{"formula": "single Au adatom at a close-packed step on the Ag(100) surface", "xc": "transition-state theory on PBEsol with r2SCAN+rVV10's prefactor", "remark": "the same calculation in r2SCAN+rVV10 missed its lab check on barriers; the prefactor is assumed, and may be tenfold off", "exchange rate per path for step descent at 25 °C [s⁻¹]": 670, "exchange rate per path for step descent at 100 °C [s⁻¹]": 53000, "exchange rate per path for step descent at 250 °C [s⁻¹]": 7.9e+06, "exchange rate per path for step descent at 400 °C [s⁻¹]": 1.3e+08}